Computed values

TaPd$_{6}$Zn in P4/mmm, #123 was studied in WC, where its electronic density of states near the Fermi level (within about 0.4 eV) equals 0.496 states/eV per atom.
Within HSE06, Ga replacing Si (next to 6 Pt and 3 Zr) in Zr$_{3}$Pt$_{4}$Si$_{4}$ in C2/m, #12 (1 out of 12) is found to have an electronic density of states near the Fermi level (within about 0.4 eV) of 0.248 states/eV per atom.
Re substituting for Mn (next to 12 Ni) in Mn2FeCo2Ni7 in P4mm (1 in 8) was studied in PBEsol, where its electronic density of states near the Fermi level (within about 0.4 eV) equals 1.065 states/eV per atom, its spin polarisation in the vicinity of the Fermi level equals 3.46 %, its total spin magnetic moment of the cell equals 55.69 μB and its largest atomic spin magnetic moment equals 3.190 μB.
Within HISS, a neutral C interstitial in Mo3Ni2N in P4132 (24-atom cell) (remark: doubtful: the average over energy may be far from the value at the Fermi level itself, and can even change the other way) is found to have an electronic density of states near the Fermi level (within about 0.4 eV) of 0.317 states/eV per atom.
Vanadium replacing Si in Ta$_{2}$Si in I4/mcm, #140 (1 out of 8) was studied in LDA, where its electronic density of states near the Fermi level (within about 0.4 eV) equals 0.709 states/eV per atom.
B replacing C (site 2 of 4) in Ta$_{2}$Nb$_{4}$MoC$_{7}$ in R$\bar{3}$m, #166 (dopant: B, 4.76%) was studied in HSE06 (remark: doubtful: the cell isn't fully relaxed), where its electronic density of states near the Fermi level (within about 0.4 eV) equals 0.311 states/eV per atom.
Ga replacing B in Mg$_{2}$Ir$_{5}$B$_{2}$As in P4/mbm, #127 (1 out of 12) was studied in HSE06, where its electronic density of states near the Fermi level (within about 0.4 eV) equals 0.196 states/eV per atom.
Ca$_{2}$Pd$_{3}$Si in R$\bar{3}$m, #166 was studied in AM05, where its electronic density of states near the Fermi level (within about 0.4 eV) equals 0.372 states/eV per atom.
A neutral Au-site vacancy (next to 9 Au and 3 In) in Au$_{2}$Ag$_{2}$In in R3m, #160 (cell size N$_{atoms}$ = 35) was studied in PBEsol, where its electronic density of states near the Fermi level (within about 0.4 eV) equals 0.326 states/eV per atom.
A neutral Zr antisite on the Au site in Zr$_{6}$AuGa in Pm$\bar{3}$, #200 (cell size N$_{atoms}$ = 32) was studied in r²SCAN, where its electronic density of states near the Fermi level (within about 0.4 eV) equals 1.015 states/eV per atom.
Within PBEsol, Mg3Ir2CuIn3 in P-62m is found to have an electronic density of states near the Fermi level (within about 0.4 eV) of 0.406 states/eV per atom.
Within OFR2, W substituting for Mo (14-fold site) in Mo3Cr in P4/mmm (1 in 24) is found to have an electronic density of states near the Fermi level (within about 0.4 eV) of 0.705 states/eV per atom.
Within r²SCAN, Zn replacing Si in Hf$_{2}$Si in I4/mcm, #140 (1 out of 8) is found to have an electronic density of states near the Fermi level (within about 0.4 eV) of 0.545 states/eV per atom.
Within LDA, Mn replacing Cr in Y$_{2}$CrFe in R3m, #160 (1 out of 7) is found to have an electronic density of states near the Fermi level (within about 0.4 eV) of 1.165 states/eV per atom.
Ge replacing Sn in Cu$_{3}$Sn$_{2}$Bi in P6$_{3}$/mmc, #194 (1 out of 12) was studied in LDA, where its electronic density of states near the Fermi level (within about 0.4 eV) equals 0.394 states/eV per atom.
Within BEEF-vdW, rocksalt NpTe is found to have an electronic density of states near the Fermi level (within about 0.4 eV) of 2.600 states/eV per atom, a spin polarisation in the vicinity of the Fermi level of 85.66 % and a largest atomic spin magnetic moment of 4.217 μB.
Within BEEF-vdW, MgYPd in Pnma, #62 is found to have an electronic density of states near the Fermi level (within about 0.4 eV) of 0.650 states/eV per atom.
Within revTPSS, a neutral Ta-site vacancy in Ta$_{2}$Ru$_{3}$ in I4/mmm, #139 (cell size N$_{atoms}$ = 25) (remark: doubtful: the average over energy may be far from the value at the Fermi level itself, and can even change the other way) is found to have an electronic density of states near the Fermi level (within about 0.4 eV) of 0.706 states/eV per atom.
Within r²SCAN, Fe11Co2Pt2Ni in Pmm2 is found to have an electronic density of states near the Fermi level (within about 0.4 eV) of 0.627 states/eV per atom, a spin polarisation in the vicinity of the Fermi level of -57.02 % and a largest atomic spin magnetic moment of 3.148 μB.
A neutral selenium-on-molybdenum antisite defect (site 3 of 3) in Mo3ReS4Se4 in #25 (24-site supercell) was studied in rVV10, where its electronic density of states near the Fermi level (within about 0.4 eV) equals 0.423 states/eV per atom.
Within r2SCAN+SOC, Te replacing I (3-fold site) in Rb$_{2}$NbBr$_{2}$I$_{4}$ in C2/m, #12 (1 out of 16) is found to have an electronic density of states near the Fermi level (within about 0.4 eV) of 0.615 states/eV per atom.
Within r²SCAN, a neutral Ti antisite on the Al site in TiCoAl in Cmcm, #63 (cell size N$_{atoms}$ = 36) is found to have an electronic density of states near the Fermi level (within about 0.4 eV) of 0.761 states/eV per atom.
Pd$_{5}$Te in C2/m, #12 was studied in r2SCAN+rVV10, where its electronic density of states near the Fermi level (within about 0.4 eV) equals 0.573 states/eV per atom.
Within r²SCAN, a neutral Ag-site vacancy in La$_{2}$AgSi in P2$_{1}$/m, #11 (cell size N$_{atoms}$ = 32) is found to have an electronic density of states near the Fermi level (within about 0.4 eV) of 0.923 states/eV per atom.